We ran PBE on wolframite-type manganese molybdate and found that its theoretical density is 5.25 g/cm3, its decomposition energy (negative if stable) is 6 meV/atom and its E<sub>coh</sub> per atom is 5.62 eV/atom. Experiment gives MnMoO4 (α, C2/m) a density of 4.178 g/cm³ (from lattice constants).
We ran r²SCAN on YIn2 (P63/mmc) and found that its theoretical density is 6.99 g/cm3, its decomposition energy (negative if stable) is 49 meV/atom, its E<sub>coh</sub> per atom is 3.51 eV/atom and its DOS(E<sub>F</sub>) is 0.50 per eV per atom.
When Ta<sub>2</sub>OsB<sub>2</sub> (P4/mnc) is calculated with r²SCAN, the theoretical density is 16.07 g/cm3, the decomposition energy (negative if stable) is 11 meV/atom, the E<sub>coh</sub> per atom is 7.99 eV/atom and the DOS(E<sub>F</sub>) is 0.38 per eV per atom.
When LaZr2Zn6 (P6/mmm) is calculated with PBE, the theoretical density is 6.81 g/cm3, the decomposition energy (negative if stable) is 1 meV/atom, the E<sub>coh</sub> per atom is 2.91 eV/atom and the DOS(E<sub>F</sub>) is 0.77 per eV per atom.
When ordered Cd<sub>0.5</sub>Zn<sub>0.5</sub>Cl<sub>2</sub> (Fd-3m) is calculated with r²SCAN+rVV10, the theoretical density is 3.23 g/cm3, the decomposition energy (negative if stable) is 269 meV/atom and the E<sub>coh</sub> per atom is 2.53 eV/atom.
When TlLuCo<sub>2</sub>O<sub>6</sub> (Pmc2<sub>1</sub>) is calculated with r²SCAN, the theoretical density is 9.66 g/cm3 and the E<sub>coh</sub> per atom is 5.08 eV/atom.
We ran PBE on double perovskite LiBa<sub>2</sub>IO<sub>6</sub> and found that its theoretical density is 5.91 g/cm3 and its E<sub>coh</sub> per atom is 4.35 eV/atom.
We ran r²SCAN on OsGa2As6 (P-1) and found that its theoretical density is 7.11 g/cm3 and its E<sub>coh</sub> per atom is 3.59 eV/atom.
We ran r²SCAN+rVV10 on RaBaSiS<sub>4</sub> (Pnma) and found that its theoretical density is 4.42 g/cm3 and its E<sub>coh</sub> per atom is 4.83 eV/atom.
We ran r²SCAN+U+rVV10 on CsCoWCl6 (Pmma) and found that its theoretical density is 3.69 g/cm3 and its decomposition energy (negative if stable) is 69 meV/atom.
When Y<sub>3</sub>Mn<sub>2</sub>Si<sub>3</sub> (Cmcm) is calculated with r²SCAN, the theoretical density is 4.83 g/cm3, the E<sub>coh</sub> per atom is 4.84 eV/atom and the DOS(E<sub>F</sub>) is 0.59 per eV per atom.
When EuAu (Pnma) is calculated with r²SCAN, the theoretical density is 10.68 g/cm3, the decomposition energy (negative if stable) is -47 meV/atom, the E<sub>coh</sub> per atom is 3.67 eV/atom and the DOS(E<sub>F</sub>) is 0.70 per eV per atom.